First-principles data

Q: What does HSE06 give for the (100) facet of GaAl4PSb4 (space group Imm2) (4.3-Å-thick slab)?
A: The computed Eg is 2.16 eV.

Q: What does HSE06 give for the (110) facet of Ba4PoI4 (space group C2/m) (9.2-Å-thick slab)?
A: The computed Eg is 0.28 eV.

Q: What does HSE06+D3(BJ) give for a two-dimensional crystal of Hf2ZrTaSe8 (space group Pm) (1 ML)?
A: The computed Eg is 0.00 eV.

Task: estimate the HSEsol result for MgAg8Sn2 (space group C2/m).
Answer: computed Eg 0.00 eV

Q: What does HSE06+D3(BJ) give for W2Mo3S9Se (space group Cm)?
A: The computed Eg is 1.46 eV.

Task: estimate the LDA result for the (010) facet of Li3OsO4 (space group C2/m) (7.2-Å-thick slab) (remark: not the ground state).
Answer: computed Eg 0.00 eV

In the lab, Ba0.5Sr0.5TiO3 (alloy, Pm-3m) shows an optical gap of 3.2 eV (film, spin-coated at 8000 rpm on Si(100), annealed 850 C, reflectance Tauc plot).
Task: estimate the HSE03 result for BST50 (space group Fm-3m).
Answer: computed Eg 2.98 eV

Q: What does PBEsol give for the (101) facet of Sc3Ir2Ni (space group P4/mmm) (12.0-Å-thick slab)?
A: The computed Eg is 0.00 eV.